Pd2AuSn (space group No. 123)
functional: HSEsol
remark: doubtful: it relaxed to a cell whose proportions differ from the given one's by over 8%
average DOS within approximately ±0.2 eV of the Fermi level: 0.295 states/eV per atom
Fermi velocity averaged over the Fermi surface: 7.752 10⁵ m/s
arithmetic mean of the Voigt and Reuss shear moduli: 32.13 GPa
VRH Young's modulus: 90.64 GPa
single-crystal elastic constant C11: 240.3 GPa
single-crystal elastic constant C12: 93.75 GPa